DFT-PBEsol predicts that the band of the antisymmetric C-H stretch of CH3 bonded to N (the 3rd highest in wavenumber of 3 such; 3 modes per cell) at the reacting site after the step N-H* + Hf(NMe2)4 → N-Hf(NMe2)3* + HNMe2 on amorphous Si3N4 with 4.3 NH2 and 4.3 NH per nm² (1.2 nm² cell) (remark: one small patch, and a learned potential made the glass; the product may have lower forms) has a ⟨d⟩ of the stretching bonds of 1.114 angstrom.